Calculated properties

We ran DFT (r2SCAN) on the 119Sn Mössbauer spectrum of CdSnF6 (No. 148) and found that its isomer shift against CaSnO3 or SnO2 (Sn) is -0.32 mm/s, its quadrupole splitting (Sn) is 0.11 mm/s, its field gradient Vzz (Sn) is -1.27 ×10²¹ V/m² and its field gradient's asymmetry (Sn) is 0.00.
When the 119Sn Mössbauer spectrum of Sc2Pd4ZnSn (No. 166) is calculated with DFT (r2SCAN), the isomer shift against CaSnO3 or SnO2 (Sn) is 1.43 mm/s, the quadrupole splitting (Sn) is -0.02 mm/s, the field gradient Vzz (Sn) is 0.24 ×10²¹ V/m² and the field gradient's asymmetry (Sn) is 0.00.
When the 119Sn Mössbauer spectrum of La6CoRuSn2 (No. 139) is calculated with DFT (r2SCAN), the isomer shift against CaSnO3 or SnO2 (Sn) is 1.82 mm/s, the quadrupole splitting (Sn) is 0.05 mm/s, the field gradient Vzz (Sn) is -0.62 ×10²¹ V/m² and the field gradient's asymmetry (Sn) is 0.00.
When the 119Sn Mössbauer spectrum of SnTa3S6 (No. 193) is calculated with DFT (r2SCAN), the isomer shift against CaSnO3 or SnO2 (Sn) is 3.88 mm/s, the quadrupole splitting (Sn) is 0.11 mm/s, the field gradient Vzz (Sn) is -1.29 ×10²¹ V/m² and the field gradient's asymmetry (Sn) is 0.00.